Calculated properties

Q: What does DFT-r2SCAN give for the fcc Al Σ13(510)/[001] STGB?
A: The shortest Al-Al distance is 2.60 Å.

Q: What does DFT-r2SCAN give for the Σ9 (221)[1-10] symmetric tilt grain boundary in CsCl-type RuAl?
A: The shortest Al-Al distance is 2.75 Å, the shortest Al-Ru distance is 2.34 Å and the shortest Ru-Ru distance is 2.53 Å.